Calculated properties

With transition-state theory on r²SCAN+rVV10, we obtain for the reaction N-H* + MoO2Cl2 → N-MoO2Cl* + HCl at a full inhibitor layer of 1,2,4-triazole (bound by triazole + NH2* → C2H2N3* + NH3; 3.4 per nm²) on amorphous Si3N4 with 4.3×10¹⁴ cm⁻² NH2 and 4.3×10¹⁴ cm⁻² NH (1.16 nm² cell, gas at 10 Pa) (remark: not checked against measurements; its edge-sharing tetrahedra may be unusually reactive; one patch of a glass that a learned potential made; the slab has a lower form; with estimated vibrations) an Arrhenius activation energy of the reaction from the adsorbed state at 400 °C of 1.73 eV, a log10 of the frequency factor for reaction of the adsorbed molecule in s⁻¹ at 400 °C of 13.2, a base-10 logarithm of the unimolecular rate constant from the adsorbed state in s⁻¹ at 400 °C of 0.3 and a log10 of the reactive sticking probability at 400 °C of -8.0.

With transition-state theory on rev-vdW-DF2//r²SCAN+rVV10, we obtain for the reaction Ru(tmm)(CO)3 → Ru(tmm)(CO)2* + CO* (Ru(tmm)(CO)3 = tricarbonyl(trimethylenemethane)ruthenium) at a full inhibitor layer of 2,2,6,6-tetramethyl-3,5-heptanedione (enol) (bound by Hthd → C11H19O2* + ½ H2; 1.3 per nm²), less one molecule per cell, on clean copper (111) surface (1.48 nm² cell, gas at 10 Pa) (remark: not checked against measurements; an unconfirmed saddle; the inhibitors move aside, over an unknown barrier; with estimated vibrations) an Arrhenius activation energy of the reaction from the adsorbed state at 250 °C of 0.52 eV, a base-10 logarithm of the unimolecular rate constant from the adsorbed state in s⁻¹ at 250 °C of 8.1, a lg(k_rev/s⁻¹), T = 250 °C of 3.6 and a log10 of the site-normalized forward reaction rate in s⁻¹ at 250 °C, treating the reaction as irreversible of 1.6.

With transition-state theory on r²SCAN+rVV10, we obtain for the reaction [C4H7O]* + Ru(PhEt)(Et-chd) → [C4H7O]Ru(PhEt)* + Et-chd (Ru(PhEt)(Et-chd) = (1-ethyl-1,4-cyclohexadiene)(ethylbenzene)ruthenium) at a full inhibitor layer of butanal (bound by butanal → C4H7O* + ½ H2; 3.8 per nm²) on clean ruthenium (0001) surface (1.57 nm² cell, gas at 10 Pa) (remark: not checked against measurements; from a constrained structure, not a true saddle; with estimated vibrations) an Arrhenius activation energy of the reaction from the adsorbed state at 250 °C of 2.10 eV, a log10 of the frequency factor for reaction of the adsorbed molecule in s⁻¹ at 250 °C of 15.0, a base-10 logarithm of the unimolecular rate constant from the adsorbed state in s⁻¹ at 250 °C of -5.2 and a log10 of the reactive sticking probability at 250 °C of -16.6.

With transition-state theory on rev-vdW-DF2//r²SCAN+rVV10, we obtain for the reaction Ru(PhEt)(Et-chd) → Ru(PhEt)* + Et-chd* (Ru(PhEt)(Et-chd) = (1-ethyl-1,4-cyclohexadiene)(ethylbenzene)ruthenium) at a full inhibitor layer of 3-hexyne (bound by hexyne → C6H9* + ½ H2; 2.8 per nm²) on bare TiN(100) (1.78 nm² cell, gas at 10 Pa) (remark: not checked against measurements; from a constrained structure, not a true saddle; with estimated vibrations) an Arrhenius activation energy of the reaction from the adsorbed state at 250 °C of 4.18 eV, a base-10 logarithm of the unimolecular rate constant from the adsorbed state in s⁻¹ at 250 °C of -26.4 and a log10 of the reactive sticking probability at 250 °C of -39.6.

With transition-state theory on optB88-vdW//r²SCAN+rVV10, we obtain for the reaction GaMe3 → C3H8Ga* + H* (by C-H scission; GaMe3 = trimethylgallium) at a full inhibitor layer of butanethiol (bound by BuSH → C4H9S* + ½ H2; 5.9 per nm²) on clean molybdenum (110) surface (1.54 nm² cell, gas at 10 Pa) (remark: not checked against measurements; an unconfirmed saddle; with estimated vibrations) an Arrhenius activation energy of the reaction from the adsorbed state at 250 °C of 2.66 eV, a base-10 logarithm of the unimolecular rate constant from the adsorbed state in s⁻¹ at 250 °C of -14.8, a lg(k_rev/s⁻¹), T = 250 °C of 4.1 and a log10 of the reactive sticking probability at 250 °C of -27.1.

Calculations on the reaction MoO2Cl2 → MoO2Cl2* (in which the surface's O-Si bond parts) at a full inhibitor layer of aniline (bound by aniline → C6H6N* + H*; 1.4 per nm²), less one molecule per cell, on dried amorphous SiO2, with strained, exposed Si and 1.4 free OH per nm² (1.45 nm² cell, gas at 10 Pa) with transition-state theory on r²SCAN+rVV10 (remark: not checked against measurements; an unconfirmed saddle; one patch of a glass that a learned potential made; the slab has a lower form; with estimated vibrations) yield an Arrhenius activation energy of the reaction from the adsorbed state at 400 °C of 0.42 eV, a log10 of the frequency factor for reaction of the adsorbed molecule in s⁻¹ at 400 °C of 13.2, a base-10 logarithm of the unimolecular rate constant from the adsorbed state in s⁻¹ at 400 °C of 10.1, a lg(k_rev/s⁻¹), T = 400 °C of 0.5 and a log10 of the site-normalized forward reaction rate in s⁻¹ at 400 °C, treating the reaction as irreversible of 2.3.

Calculations on the reaction O-H* + GaCl3 → O-GaCl2* + HCl on OH-terminated amorphous Al2O3 (7.2 OH nm⁻²) (1.11 nm² cell, gas at 10 Pa) with transition-state theory on rev-vdW-DF2//r²SCAN+rVV10 (remark: this method missed its lab check on sticking probabilities; includes a surface proton's move; one patch of a glass that a learned potential made; other bonds change too; the saddle covers only part of the step; the slab has a lower form; with estimated vibrations) yield an Arrhenius activation energy of the reaction from the adsorbed state at 250 °C of 1.21 eV and a base-10 logarithm of the unimolecular rate constant from the adsorbed state in s⁻¹ at 250 °C of 0.1.

With transition-state theory on rev-vdW-DF2//r²SCAN+rVV10, we obtain for the reaction RuCpEt(CO)2 → C9H9O2Ru* + H* (by C-H scission; RuCpEt(CO)2 = dicarbonyl(cyclopentadienyl)(ethyl)ruthenium) on clean tungsten (110) surface (1.13 nm² cell, gas at 10 Pa) (remark: this method missed its lab check on sticking probabilities) an Arrhenius activation energy of the reaction from the adsorbed state at 250 °C of 0.10 eV, a base-10 logarithm of the unimolecular rate constant from the adsorbed state in s⁻¹ at 250 °C of 12.2, a lg(k_rev/s⁻¹), T = 250 °C of 4.9 and a log10 of the reactive sticking probability at 250 °C of 0.0.

Calculations on the reaction C2H3O2* + H2O → AcOH + OH* at a full inhibitor layer of acetic acid (bound by AcOH + OH* → C2H3O2* + H2O; 3.9 per nm²) on OH-terminated amorphous Ta2O5 (4.7 OH nm⁻²) (1.27 nm² cell, gas at 10 Pa) with transition-state theory on HSE06-D3(BJ)//r²SCAN+rVV10 (remark: r2SCAN+rVV10 missed its lab check on layers' densities and losses; includes a rearrangement of the surface; one patch of a glass that a learned potential made; the reference surface relaxed to a lower form; the slab has a lower form) yield an Arrhenius activation energy of the reaction from the adsorbed state at 250 °C of 0.14 eV and a base-10 logarithm of the unimolecular rate constant from the adsorbed state in s⁻¹ at 250 °C of 11.3.

Calculations on the reaction O-H* + Mo(NMe2)4 → O-Mo(NMe2)3* + HNMe2 (Mo(NMe2)4 = tetrakis(dimethylamido)molybdenum) on hydroxylated m-ZrO2(-111) with 4.5 × 10¹⁴ bridging OH/cm² (1.33 nm² cell, gas at 10 Pa) with transition-state theory on optB88-vdW//r²SCAN+rVV10 (remark: r2SCAN+rVV10 missed its lab check on sticking probabilities; a lower path may exist; includes a rearrangement of the surface; its electronic state is in doubt) yield an Arrhenius activation energy of the reaction from the adsorbed state at 250 °C of 0.36 eV and a base-10 logarithm of the unimolecular rate constant from the adsorbed state in s⁻¹ at 250 °C of 8.9.

With transition-state theory on ωB97M-V//r²SCAN+rVV10, we obtain for the reaction O-H* + HfCl4 → O-HfCl3* + HCl at a full inhibitor layer of iodoethane (bound by EtI → C2H5* + I*; 1.7 per nm²) on OH-terminated amorphous HfO2 (6.7 OH nm⁻²) (1.19 nm² cell, gas at 10 Pa) (remark: not checked against measurements; one patch of a glass that a learned potential made; with estimated vibrations) an Arrhenius activation energy of the reaction from the adsorbed state at 250 °C of 1.30 eV, a base-10 logarithm of the unimolecular rate constant from the adsorbed state in s⁻¹ at 250 °C of 0.6, a lg(k_rev/s⁻¹), T = 250 °C of 9.0 and a log10 of the reactive sticking probability at 250 °C of -0.1.

With transition-state theory on r²SCAN+rVV10, we obtain for the reaction [C5H7O2]* + Ru(tmm)(CO)3 → [C5H7O2]Ru(tmm)(CO)2* + CO (Ru(tmm)(CO)3 = tricarbonyl(trimethylenemethane)ruthenium) at a full inhibitor layer of acetylacetone (enol) (bound by Hacac + OH* → C5H7O2* + H2O; 2.0 per nm²) on OH-terminated amorphous TiO2 (4.1 OH nm⁻²) (1.46 nm² cell, gas at 10 Pa) (remark: not checked against measurements; one patch of a glass that a learned potential made; with estimated vibrations) an Arrhenius activation energy of the reaction from the adsorbed state at 250 °C of 1.86 eV, a log10 of the frequency factor for reaction of the adsorbed molecule in s⁻¹ at 250 °C of 12.7, a base-10 logarithm of the unimolecular rate constant from the adsorbed state in s⁻¹ at 250 °C of -5.2, a lg(k_rev/s⁻¹), T = 250 °C of 9.4, an Ea for desorption of the gaseous product (Arrhenius, 250 °C) of 0.19 eV and a lg(A/s⁻¹), desorption of the gaseous product, T = 250 °C of 12.6.